1. orthorhombic LaLu2AlO6 in Pmn21: DFT-PBEsol energy of formation -3.27 eV/atom
2. AuSbSn2 in P-3m1: DFT-PBE energy of formation -0.04 eV/atom
3. YIn2Al2N5 in Cm: DFT-PBEsol (remark: doubtful: it includes the strain energy of another functional's geometry) energy of formation -0.80 eV/atom
4. rhombohedral Ag3CuBr4 in R-3m: DFT-PBE energy of formation -0.31 eV/atom
5. tetragonal Sr2TiRuO6 in I4/m: optB86b-vdW (remark: doubtful: it includes the strain energy of another functional's geometry) energy of formation -2.75 eV/atom
6. tetragonal Zn2InVAs4 in I-4: PET-OMAD-S (machine-learned potential) energy of formation -0.02 eV/atom
7. orthorhombic ordered Zr0.25Ti0.75Si in Pmm2: WC (remark: doubtful: it includes the strain energy of another functional's geometry) energy of formation -0.58 eV/atom
8. HfCu in Pm-3m: PET-OMAD-S (machine-learned potential) energy of formation -0.11 eV/atom
9. tetragonal MnNi3Al2 in I4/mmm, ordering with I4/mmm symmetry, 56% of pairs unlike: DFT-PBEsol energy of formation -0.46 eV/atom
10. rhombohedral NiAgCu2 in R3m: MACE-MPA-0 (machine-learned potential) energy of formation 0.15 eV/atom
11. monoclinic LiNbSe3 in C2/m: DFT-PBE (remark: doubtful: it includes the strain energy of another functional's geometry) energy of formation -0.78 eV/atom
12. orthorhombic CuCo6 in Cmcm: DFT-PBE (remark: doubtful: it includes the strain energy of another functional's geometry) energy of formation 0.26 eV/atom
13. orthorhombic VTa3P4 in Pmm2: DFT-PBE energy of formation -0.90 eV/atom
14. BeHg2 in Amm2: PET-MAD-S 1.6 (machine-learned potential) energy of formation 0.33 eV/atom
15. trigonal Al3NPAs in P3m1: DFT-PBE energy of formation -0.48 eV/atom
16. L12 Pt3Zn in Pm-3m: DFT-PBE energy of formation -0.32 eV/atom
17. monoclinic AlP2N3 in C2/m: DFT (LDA) (remark: doubtful: it includes the strain energy of another functional's geometry) energy of formation -0.40 eV/atom
18. KScHf2O6 in P4/mmm: DFT-r2SCAN energy of formation -3.30 eV/atom
19. orthorhombic InBN2 in Pmmn: SevenNet-0 (machine-learned potential) (remark: doubtful: it includes the strain energy of another functional's geometry) energy of formation -0.06 eV/atom
20. tetragonal LaNi2Sn2 in I4/mmm: rev-vdW-DF2 energy of formation -0.55 eV/atom
21. tetragonal RbInClBr in P4mm: DFT-PBE (remark: doubtful: it includes the strain energy of another functional's geometry) energy of formation -1.34 eV/atom
22. trigonal ordered GaSb0.75As0.25 in P3m1: rSCAN (remark: doubtful: it includes the strain energy of another functional's geometry) energy of formation -0.26 eV/atom
23. orthorhombic LiGaAsCl in I212121: MACE-MPA-0 (machine-learned potential) energy of formation -0.81 eV/atom
24. W3AlC2 in P63/mmc: PET-OMat-S (machine-learned potential) energy of formation 0.07 eV/atom